DFT results

4H-SiC, titanium dopant on a carbon site, 4H, hexagonal C site, q=+1, 1 unpaired e⁻, Ti in a vacancy–interstitial-like position, 1·10²⁰ defects per cm³, free-carrier scattering neglected, orientation average / PBEsol (partly with r2SCAN force constants) + T-matrix and Boltzmann transport (remark: the same calculation in r2SCAN missed its lab check on dopants that give free carriers; the defect's scattering is probably a little low; leaves out scattering by the defect's spin or reorientation; from a small supercell, whose images affect the defect strongly) / lattice contribution to the thermal conductivity at 200 K 244 W/(m K) / lattice contribution to the thermal conductivity at 400 K 108 W/(m K) / lattice contribution to the thermal conductivity at 600 K 75.7 W/(m K)
BN [F-43m, no. 216], chlorine dopant on a nitrogen site, charge state 0, 1×10²⁰ defects per cm³ / r2SCAN + T-matrix and Boltzmann transport (remark: this method missed its lab check) / lattice contribution to the thermal conductivity at 200 K 724 W/(m K) / lattice contribution to the thermal conductivity at 400 K 271 W/(m K) / lattice contribution to the thermal conductivity at 600 K 214 W/(m K)
MgO [Fm-3m, no. 225], arsenic interstitial, 1E20 defects/cc, defect charge -1, free-carrier scattering off / r2SCAN + T-matrix and Boltzmann transport (remark: this method missed its lab check on dopants that give free carriers; the defect's scattering is probably a little low) / lattice contribution to the thermal conductivity at 200 K 36.6 W/(m K) / lattice contribution to the thermal conductivity at 400 K 23.5 W/(m K) / lattice contribution to the thermal conductivity at 600 K 16.9 W/(m K)
cubic diamond (C), substitutional nickel atom, 1E20 defects/cc, defect charge +2, free-carrier scattering off / r2SCAN + T-matrix and Boltzmann transport (remark: this method missed its lab check on dopants that give free carriers) / lattice contribution to the thermal conductivity at 200 K 987 W/(m K) / lattice contribution to the thermal conductivity at 400 K 523 W/(m K) / lattice contribution to the thermal conductivity at 600 K 441 W/(m K)
ZnInGaO4 [R3m, no. 160], manganese dopant on a gallium site, ordered supercell, charge state 0, 4 unpaired spins, 1E+20 defects/cc, isotropic average / PBEsol (partly with r2SCAN force constants) + T-matrix and Boltzmann transport (remark: the same calculation in r2SCAN missed its lab check; leaves out scattering by the defect's spin or reorientation; the real, disordered material conducts heat much less well) / lattice contribution to the thermal conductivity at 200 K 37.9 W/(m K) / lattice contribution to the thermal conductivity at 400 K 15.5 W/(m K) / lattice contribution to the thermal conductivity at 600 K 9.79 W/(m K)
bixbyite In2O3, gold dopant on an indium site, In position of site symmetry S6, charge state 0, defect density 1E20/cm³ / PBEsol (partly with r2SCAN force constants) + T-matrix and Boltzmann transport (remark: the same calculation in r2SCAN missed its lab check) / lattice contribution to the thermal conductivity at 200 K 17.9 W/(m K) / lattice contribution to the thermal conductivity at 400 K 8.40 W/(m K) / lattice contribution to the thermal conductivity at 600 K 5.74 W/(m K)
ZnTe [F-43m], vacancy on Zn's site, charge -2, no free-carrier scattering, 1e20 defects/cm³ / PBEsol (partly with r2SCAN force constants) + T-matrix and Boltzmann transport (remark: the same calculation in r2SCAN missed its lab check on dopants that give free carriers; the defect's scattering is probably a little low; a lower structure may have been missed; this charge state may not be the stable one) / lattice contribution to the thermal conductivity at 200 K 13.2 W/(m K) / lattice contribution to the thermal conductivity at 400 K 8.12 W/(m K) / lattice contribution to the thermal conductivity at 600 K 5.69 W/(m K)
cassiterite (SnO2), chlorine dopant on an oxygen site, q = +1, defect density 1×10²⁰ cm⁻³, without phonon-carrier scattering, orientational average / HSE06 (partly with r2SCAN force constants) + T-matrix and Boltzmann transport (remark: the same calculation in r2SCAN missed its lab check on dopants that give free carriers; the defect's scattering is probably a little low; rough, as an atom is too loosely held to be harmonic) / lattice contribution to the thermal conductivity at 200 K 58.7 W/(m K) / lattice contribution to the thermal conductivity at 400 K 28.6 W/(m K) / lattice contribution to the thermal conductivity at 600 K 18.9 W/(m K)
α-Al2O3, hydrogen dopant on an oxygen site, orientational average, spin-1/2 defects of charge -2 at 1×10²⁰ cm⁻³, off-site H in a vacancy-interstitial-type geometry, free-carrier scattering omitted / r2SCAN + T-matrix and Boltzmann transport (remark: this method missed its lab check on dopants that give free carriers; the defect's scattering is probably a little low; leaves out scattering by the defect's spin or reorientation) / lattice contribution to the thermal conductivity at 200 K 38.4 W/(m K) / lattice contribution to the thermal conductivity at 400 K 19.6 W/(m K) / lattice contribution to the thermal conductivity at 600 K 13.9 W/(m K)
zinc-blende ZnSe [F-43m], Ga on Zn's site, charge +1, no free-carrier scattering, 1e20 defects/cm³ / PBEsol (partly with r2SCAN force constants) + T-matrix and Boltzmann transport (remark: the same calculation in r2SCAN missed its lab check on dopants that give free carriers; the defect's scattering is probably a little low) / lattice contribution to the thermal conductivity at 200 K 27.4 W/(m K) / lattice contribution to the thermal conductivity at 400 K 12.4 W/(m K) / lattice contribution to the thermal conductivity at 600 K 7.56 W/(m K)
beta-Ga2O3 [C2/m], Au on Ga's site, octahedral Ga site, neutral, 1e20 defects/cm³, averaged over directions / PBEsol (partly with r2SCAN force constants) + T-matrix and Boltzmann transport (remark: the same calculation in r2SCAN missed its lab check) / lattice contribution to the thermal conductivity at 200 K 20.1 W/(m K) / lattice contribution to the thermal conductivity at 400 K 10.3 W/(m K) / lattice contribution to the thermal conductivity at 600 K 7.02 W/(m K)
zinc blende InAs, magnesium interstitial, 1E20 defects/cc, defect charge +2, free-carrier scattering off / r2SCAN + T-matrix and Boltzmann transport (remark: this method missed its lab check on dopants that give free carriers; the defect's scattering is probably a little low; the host's gap nearly or wholly closes in this functional) / lattice contribution to the thermal conductivity at 200 K 24.7 W/(m K) / lattice contribution to the thermal conductivity at 400 K 12.7 W/(m K) / lattice contribution to the thermal conductivity at 600 K 8.24 W/(m K)
B3 AlSb, iron dopant on an aluminum site, neutral defect with 5 unpaired electrons, concentration 1 × 10²⁰ cm⁻³ / PBEsol (partly with r2SCAN force constants) + T-matrix and Boltzmann transport (remark: the same calculation in r2SCAN missed its lab check; leaves out scattering by the defect's spin or reorientation) / lattice contribution to the thermal conductivity at 200 K 39.0 W/(m K) / lattice contribution to the thermal conductivity at 400 K 20.6 W/(m K) / lattice contribution to the thermal conductivity at 600 K 13.7 W/(m K)
zinc blende GaSb, zinc interstitial, charge state 0, 1×10²⁰ defects per cm³ / r2SCAN + T-matrix and Boltzmann transport (remark: this method missed its lab check) / lattice contribution to the thermal conductivity at 200 K 22.6 W/(m K) / lattice contribution to the thermal conductivity at 400 K 13.1 W/(m K) / lattice contribution to the thermal conductivity at 600 K 9.31 W/(m K)
B4 ZnO, antimony dopant on a zinc site, 1×10²⁰ defects per cm³ in the +2 charge state, 1 unpaired spin each, without phonon-carrier scattering, isotropic average / r2SCAN + T-matrix and Boltzmann transport (remark: this method missed its lab check on dopants that give free carriers; the defect's scattering is probably a little low; leaves out scattering by the defect's spin or reorientation) / lattice contribution to the thermal conductivity at 200 K 23.5 W/(m K) / lattice contribution to the thermal conductivity at 400 K 15.6 W/(m K) / lattice contribution to the thermal conductivity at 600 K 11.4 W/(m K)
diamond cubic Si, substitutional iodine atom, net charge +2, 1 unpaired e⁻, 1E20 defects/cc, free-carrier scattering omitted / HSE06 (partly with r2SCAN force constants) + T-matrix and Boltzmann transport (remark: the same calculation in r2SCAN missed its lab check on dopants that give free carriers; leaves out scattering by the defect's spin or reorientation; from a small supercell, whose images affect the defect strongly) / lattice contribution to the thermal conductivity at 200 K 77.1 W/(m K) / lattice contribution to the thermal conductivity at 400 K 47.4 W/(m K) / lattice contribution to the thermal conductivity at 600 K 35.3 W/(m K)
monoclinic ZrO2, O vacancy, 1E20/cm3 uncharged defects at 4-coordinated O sites, mean over crystal directions / r2SCAN + T-matrix and Boltzmann transport (remark: this method missed its lab check; the host's anharmonic force constants fit less well than usual; a lower structure may have been missed; this charge state may not be the stable one) / lattice contribution to the thermal conductivity at 200 K 16.1 W/(m K) / lattice contribution to the thermal conductivity at 400 K 7.72 W/(m K) / lattice contribution to the thermal conductivity at 600 K 5.34 W/(m K)
diamond-cubic Ge, substitutional tantalum atom, q = +1, Ta relaxed off-site to a vacancy–interstitial-like geometry, no electron–phonon scattering, defect density 1e20 cm⁻³ / HSE06 (partly with r2SCAN force constants) + T-matrix and Boltzmann transport (remark: the same calculation in r2SCAN missed its lab check on dopants that give free carriers; from a small supercell, whose images affect the defect strongly) / lattice contribution to the thermal conductivity at 200 K 41.6 W/(m K) / lattice contribution to the thermal conductivity at 400 K 24.5 W/(m K) / lattice contribution to the thermal conductivity at 600 K 18.0 W/(m K)